When C1 Ga1 (No. 194) is calculated with BLYP, the density of states within about 0.2 eV of the Fermi level is 0.413 states/eV per atom.
When In4 P1 Sb3 (No. 156) is calculated with PBE+D3(BJ), the density of states within about 0.2 eV of the Fermi level is 0.057 states/eV per atom.
We ran DFT-LDA on Nb1 S3 Se1 Sn1 (No. 156) and found that its density of states within about 0.2 eV of the Fermi level is 0.498 states/eV per atom.
When B2 Nb1 Ta1 (No. 38) is calculated with SCAN, the density of states within about 0.2 eV of the Fermi level is 0.206 states/eV per atom and the mean Fermi velocity is 6.318 10⁵ m/s.
When Bi2 Pt2 Sr1 Zr1 (No. 160) is calculated with DFT (PBE), the density of states within about 0.2 eV of the Fermi level is 0.187 states/eV per atom, the shear modulus (Hill average) is 30.99 GPa, the Young's modulus (Hill average) is 79.69 GPa, the elastic constant C11 is 126.8 GPa, the elastic constant C12 is 57.23 GPa and the elastic constant C13 is 41.64 GPa.
When Co3 Cu3 Pt2 (No. 99) ((001)-plane biaxial strain: -1%) is calculated with DFT (r2SCAN), the density of states within about 0.2 eV of the Fermi level is 0.654 states/eV per atom, the spin polarisation near the Fermi level is -60.41 % and the largest spin moment on one atom is 2.042 μB.
We ran DFT (PBE) on Cu1 N2 Rb1 Sc1 (No. 115) (+1% uniaxial deformation along [100]) and found that its density of states within about 0.2 eV of the Fermi level is 0.522 states/eV per atom, its spin polarisation near the Fermi level is 20.79 %, its largest spin moment on one atom is 0.214 μB, its energy relative to the unstrained cell is 0.088 meV/atom and its uniaxial stress, positive in tension is 0.331 GPa.
We ran DFT (PBEsol) on ZrSi2O (Cmmm) and found that its density of states within about 0.2 eV of the Fermi level is 0.330 states/eV per atom.
When rutile tungsten(IV) oxide is calculated with WC (remark: doubtful), the density of states within about 0.2 eV of the Fermi level is 0.277 states/eV per atom.
We ran DFT-LDA on B2 InY and found that its density of states within about 0.2 eV of the Fermi level is 0.464 states/eV per atom and its mean Fermi velocity is 4.015 10⁵ m/s.
When Fe5 Ni2 Pt3 (No. 123) is calculated with DFT (PBEsol), the density of states within about 0.2 eV of the Fermi level is 0.707 states/eV per atom, the spin polarisation near the Fermi level is -45.38 % and the largest spin moment on one atom is 2.772 μB.
When Cd1 Te2 Zn1 (No. 166) is calculated with DFT (PBEsol), the density of states within about 0.2 eV of the Fermi level is 0.463 states/eV per atom and the mean Fermi velocity is 5.818 10⁵ m/s.
When Bi2 Hg1 Si1 (No. 156) (P = 3 GPa) is calculated with DFT (PBEsol), the density of states within about 0.2 eV of the Fermi level is 0.506 states/eV per atom.
We ran RPBE on N1 Tc2 (No. 194) and found that its density of states within about 0.2 eV of the Fermi level is 0.536 states/eV per atom.
When Ge1 Pd4 Ti1 (No. 187) (P = 9 GPa) is calculated with AM05, the density of states within about 0.2 eV of the Fermi level is 0.698 states/eV per atom.
When Ge1 Si1 Ti2 (No. 47) (+3% equibiaxial strain in (001), other strain components zero) is calculated with DFT (PBE), the density of states within about 0.2 eV of the Fermi level is 0.626 states/eV per atom and the mean in-plane stress, positive in tension is 8.466 GPa.
When Cd1 Li1 (No. 221) is calculated with RPBE, the density of states within about 0.2 eV of the Fermi level is 0.304 states/eV per atom.
When Co2 Fe5 Ni3 (No. 10) (-1% uniaxial deformation along [010]) is calculated with DFT (PBEsol), the density of states within about 0.2 eV of the Fermi level is 0.982 states/eV per atom, the spin polarisation near the Fermi level is -36.53 %, the largest spin moment on one atom is 2.481 μB, the energy relative to the unstrained cell is 0.680 meV/atom and the uniaxial stress, positive in tension is -1.978 GPa.
We ran DFT (PBE) on Bi1 Pb1 (No. 12) (-1% uniaxial deformation along [100]) and found that its density of states within about 0.2 eV of the Fermi level is 0.557 states/eV per atom, its energy relative to the unstrained cell is 0.016 meV/atom and its uniaxial stress, positive in tension is -0.116 GPa.
We ran optB86b-vdW on rock-salt tin monophosphide (No. 225) and found that its density of states within about 0.2 eV of the Fermi level is 0.340 states/eV per atom and its mean Fermi velocity is 13.23 10⁵ m/s.
We ran r2SCAN+rVV10 on As1 C1 V1 W1 (No. 160) and found that its density of states within about 0.2 eV of the Fermi level is 0.561 states/eV per atom and its mean Fermi velocity is 3.189 10⁵ m/s.
When elemental selenium (Se) (No. 51) ((100)-plane biaxial strain: -1.2%) is calculated with DFT-LDA, the density of states within about 0.2 eV of the Fermi level is 0.462 states/eV per atom, the energy relative to the unstrained cell is 1.944 meV/atom and the mean in-plane stress, positive in tension is -0.996 GPa.
We ran DFT-LDA on Co3 Pt1 Si4 (No. 146) and found that its density of states within about 0.2 eV of the Fermi level is 0.414 states/eV per atom.
We ran DFT-LDA on Ge1 Ni2 Si1 (No. 11) (P = 7.5 GPa) and found that its density of states within about 0.2 eV of the Fermi level is 0.268 states/eV per atom.